| crystal | space group | system | measured | method | remark | result |
|---|---|---|---|---|---|---|
| (010)-oriented W2MoGeSi5 surface | Cm, monoclinic | thickness t = 6.8 Å | - | GGA-PBEsol | - | average nearest-neighbor distance 2.542 Å; vertical distance between the film's topmost and bottommost nuclei 4.963 Å; separation of the closest pair of atoms 2.494 Å |
| (11-20)-oriented AuAg surface | R-3m, rhombohedral | thickness t = 4.4 Å | - | PW91 | doubtful: it includes the strain energy of another functional's geometry | surface formation energy 0.92 J/m^2 |
| WSeTe | P-3m1, trigonal | freestanding sheet, 1 ML | - | r²SCAN+D3(BJ) | doubtful | E_vac − E_VBM 5.49 eV |
| InGaS2 | R3m, rhombohedral | freestanding sheet, 1 ML | - | PBE+D3(BJ) | - | cleaving energy 0.29 J/m^2 |
| WMoTe4 | Cm, monoclinic | freestanding sheet, 4-layer | - | r²SCAN+D3(BJ) | doubtful | E_vac − E_VBM 4.93 eV |
| (111)-oriented cubic CeO2 surface | - | thickness t = 6.2 Å | CeO2 (Fm-3m): electron affinity 4 eV (from conduction band minimum versus vacuum) | GGA-PBE | - | CBM depth below vacuum 4.51 eV |
| CrCoS2Br2 | - | freestanding sheet | - | PET-OMat-S (machine-learned potential) | - | heat of formation -0.63 eV per atom |
| (100)-oriented SnHfO4 surface | Cmmm, orthorhombic | thickness t = 13.5 Å | - | LDA | doubtful: it includes the strain energy of another functional's geometry | surface formation energy 1.23 J/m^2 |